Simulation summary

- ordered In₀.₂₅Al₀.₇₅P (#6), B_Al defect (site 2 of 3), 1-in-12 replacement: PBEsol substitutional energy 1.43 eV
- PtN₂ (#205), Au_Pt defect, 1-in-8 replacement: HSE06 substitutional energy 3.91 eV
- SiO₂ (#1), C_O defect (site 3 of 8), 1-in-32 replacement: MACE-MPA-0 (machine-learned potential) substitutional energy 7.72 eV
- Pt₇In (#225), Pb_In defect, 1-in-4 replacement: PBEsol substitutional energy 1.29 eV
- ordered ZnSn₀.₅Si₀.₅N₂ (#82), Bi_Sn defect, 1-in-5 replacement: LDA (remark: doubtful: it includes the strain energy of another functional's geometry) substitutional energy 3.22 eV
- Mg₄Ta₃TiN₈ (#166), C_N defect (next to 3 Mg, 2 Ta and 1 Ti), 1-in-16 replacement: HSE06 substitutional energy 1.97 eV
- CaAg2In2 (Fmmm), Na substituting for Ca, 1 in 6: PBEsol substitutional energy 1.24 eV
- Ca₂SnO₄ (#55), C_O defect (5-fold site), 1-in-32 replacement: rev-vdW-DF2 (remark: doubtful: it includes the strain energy of another functional's geometry) substitutional energy 8.96 eV